DFT results

[r2SCAN+rVV10] Al8Nb3 (space group C2/m, No. 12): electronic DOS in a window of about ±0.4 eV centered on the Fermi energy = 0.385 states/eV per atom
[PBEsol] Fe3Ge (space group Pm-3m), (111) surface, 4.2 Å film: surface energy per unit area = 1.9 J/m²
[PBE+D3(BJ)] Sn3GeO8 (space group Cmmm, No. 65), neutral Sn monovacancy (site 1 of 2), 24-atom supercell, elemental reference states (remark: doubtful: it includes the strain energy of another functional's geometry): defect formation enthalpy ΔHf = 11.1 eV
[PBEsol] L10 PtCo, (110) face, 7.5 Å thin film: mean NN distance = 2.534 Å, z_max − z_min of the slab's atomic positions = 5.597 Å, minimum nearest-neighbour distance = 2.518 Å
[PBE] VMo3S8 (space group Pmm2, No. 25): electronic DOS in a window of about ±0.4 eV centered on the Fermi energy = 0.239 states/eV per atom
[r2SCAN] MoVC (space group I-4m2, No. 119): formation energy from the elements = -0.3 eV per atom
[r2SCAN] TiSnGeSiO8 (space group P1): formation energy from the elements = -2.3 eV per atom
[r2SCAN] corundum-type indium oxide, Ge incorporated on the In sublattice, x_Ge = 12.5%: cell parameter a = 5.482 Å, lattice parameter c = 14.49 Å, mean dopant-site bond length (CN = 6) = 1.979 Å, ΔV_atom/V_atom = -1.973 %
[PBEsol] Al2GaInN4 (space group P-42m, No. 111), Sn incorporated on the In sublattice, substituted fraction x = 1/4 (remark: doubtful): total magnetization of the cell = 0.312 Bohr magnetons, largest atomic spin magnetic moment = 0.017 Bohr magnetons
[MACE-MPA-0 (machine-learned potential)] magnesium germanium nitride (space group P3m1, No. 156): V/N = 12 Å³ per atom
[LDA (VWN)] Ni3CoH4 (space group Pm-3m, No. 221) (remark: doubtful: it includes the strain energy of another functional's geometry): ΔH_mix relative to NiH (Fm-3m) and CoH (Fm-3m) = 28.76 meV/atom
[GFN1-xTB (tight binding)] Si3SnGe2 (space group Cm, No. 8): B0 = 75 GPa
[PBE] MoTa (space group Cmmm, No. 65), (010) face, 11.6 Å thin film: electronic DOS in a window of about ±0.2 eV centered on the Fermi energy = 0.836 states/eV per atom
[PBE+D3] cadmium oxide, thin (001)-oriented layer, thickness of about 12 Å, with substitution of the outermost Cd by Mg: calculated min. direct gap = 1.420 eV
[PBE] WIn3 (space group Fm-3m, No. 225): calculated bandgap energy = 0.0 eV
[PBE+D3(BJ)] hexagonal gallium telluride, Zn incorporated on the Ga sublattice, substituted fraction x = 1/16 (remark: doubtful): substitution energy E_sub = 0.4 eV
[LDA] Ta2SiS2 (space group R-3m, No. 166), free-standing 2D crystal, 2L: vacuum work function = 5.3 eV
[PBEsol] Ga3AlBe2O8 (space group Pm, No. 6): calculated bandgap energy = 2.9 eV
[PBE] Cd2SeTe (space group R3m), (11-20) surface, 4.5 Å film: electron affinity = 3.7 eV
[PBE] VNbO5 (space group Pmc2_1, No. 26): mean high-frequency relative permittivity = 5.359, polarization-averaged long-wavelength refractive index = 2.315
[vdW-DF] RuOsB4 (space group Pmm2, No. 25), (110) face, 12.2 Å thin film: vacuum work function = 5.3 eV
[PET-OMat-S (machine-learned potential)] Ga3AlP2As2 (space group R3m): V/N = 22 Å³ per atom
[PBE] SnSiO4 (space group I4_1/amd, No. 141), (110) face, 7.0 Å thin film: mean NN distance = 1.742 Å, z_max − z_min of the slab's atomic positions = 6.636 Å, minimum nearest-neighbour distance = 1.644 Å
[PBEsol] In2B2N2AsP (space group Pm, No. 6): V/N = 14 Å³ per atom
[PBE] Ga3InP4 (space group R3m, No. 160), Se incorporated on the P sublattice (site 2 of 4), substituted fraction x = 1/16: substitution energy E_sub = 0.4 eV
[LDA] CaSrTe2 (space group P4/mmm, No. 123), (110) face, 12.9 Å thin film: ionization potential = 4.8 eV
[r2SCAN] TiZrGe2Si2 (space group C2, No. 5), (100) face, 4.4 Å thin film: electronic DOS in a window of about ±0.2 eV centered on the Fermi energy = 0.378 states/eV per atom
[HSE06@PBE] AlInCTe (space group R3m, No. 160): calculated max. energy gap near EF = 1.111 eV, calculated HOMO-LUMO energy gap ΔEHL = 1.111 eV
[PBEsol] Ti2CdZnO6 (space group R3, No. 146): mean high-frequency relative permittivity = 5.824, polarization-averaged long-wavelength refractive index = 2.413, birefringence (ne − no) = -0.216
[PBE+D3(BJ)] In2AlN3 (space group Cm) (remark: doubtful: it includes the strain energy of another functional's geometry): formation energy from the elements = -0.4 eV per atom
[PBEsol] zirconium nitride, thin (10-10)-oriented layer, thickness of about 8 Å, with substitution of the outermost N by As: mean NN distance = 2.340 Å, separation of the outermost nuclei along the surface normal = 8.897 Å, substituent–host nearest-neighbor distance in the film = 2.761 Å
[PBE] hafnium silicate (space group I-4m2, No. 119), (100) face, 5.6 Å thin film: electron affinity = 2.7 eV